Simulation summary

Crystal, Symmetry, Functional, E_form [eV per atom]
HfO₆Ti₂, "C2/m, No. 12", PBEsol, -3.3